AsP in C2/m, no. 12
functional: r2SCAN+rVV10
stiffness coefficient c44: 68.9 GPa
stiffness coefficient c55: 63.1 GPa
stiffness coefficient c66: 35.0 GPa
stiffness coefficient c15: -36.5 GPa
stiffness coefficient c25: 21.1 GPa
stiffness coefficient c35: -24.2 GPa